According to PBEsol, NbRhPtCu [I-4m2] has a compression modulus of 251 GPa.